When a neutral Te vacancy (3-fold site) in Sb4S3Te3 (P-1) (30-atom cell) is calculated with LDA, the average outward displacement of the defect's nearest neighbors is -0.139 angstrom and the max. displacement of host atoms is 0.449 angstrom.
When the V_Ta^{0} defect in M'-YTaO4 (P2/c) (24-atom simulation cell) is calculated with PBE, the average outward displacement of the defect's nearest neighbors is 0.191 angstrom and the max. displacement of host atoms is 0.330 angstrom.
We ran PBE on the V_Mg^{0} defect (8-fold site) in Sr3Zr3Mg2 intermetallic (P-4m2) (32-atom simulation cell) and found that its average outward displacement of the defect's nearest neighbors is -0.129 angstrom and its max. displacement of host atoms is 0.776 angstrom.
We ran PBE on the W_Hf^{0} defect in ordered Hf0.5Zr0.5W2 (F-43m) (24-atom simulation cell) and found that its average outward displacement of the defect's nearest neighbors is -0.012 angstrom and its max. displacement of host atoms is 0.015 angstrom.
We ran LDA on the V_Ni^{0} defect in lanthanum nickel silicide La2NiSi3 (P-6m2) (24-atom simulation cell) and found that its average outward displacement of the defect's nearest neighbors is 0.215 angstrom and its max. displacement of host atoms is 0.215 angstrom.
When a neutral O vacancy (site 6 of 10) in In4AsPO10 (P1) (32-atom cell) is calculated with PBE, the average outward displacement of the defect's nearest neighbors is -0.126 angstrom and the max. displacement of host atoms is 0.478 angstrom.
We ran r2SCAN+rVV10 on a neutral Se vacancy (site 1 of 4) in TaMoSe4 (Cm) (36-atom cell) and found that its average outward displacement of the defect's nearest neighbors is 0.199 angstrom and its max. displacement of host atoms is 0.434 angstrom.
When a neutral P-on-As antisite in Al6P5As (P-4m2) (48-atom cell) is calculated with PBEsol, the average outward displacement of the defect's nearest neighbors is -0.060 angstrom and the max. displacement of host atoms is 0.060 angstrom.
When the V_Ni^{0} defect in L11 NiCu (32-atom simulation cell) is calculated with PBEsol, the average outward displacement of the defect's nearest neighbors is -0.019 angstrom and the max. displacement of host atoms is 0.038 angstrom.
When the V_Sn^{0} defect in NiAs-type AuSn (32-atom simulation cell) is calculated with PBEsol, the average outward displacement of the defect's nearest neighbors is 0.042 angstrom and the max. displacement of host atoms is 0.114 angstrom.
We ran PBEsol on the V_Cu^{0} defect (site 2 of 2) in IrRhCu6 intermetallic (P-6m2) (24-atom simulation cell) and found that its average outward displacement of the defect's nearest neighbors is -0.024 angstrom and its max. displacement of host atoms is 0.116 angstrom.
We ran PBEsol on a neutral Al-on-In antisite in Cu2InAlO4 (P-3m1) (32-atom cell) and found that its average outward displacement of the defect's nearest neighbors is -0.194 angstrom and its max. displacement of host atoms is 0.195 angstrom.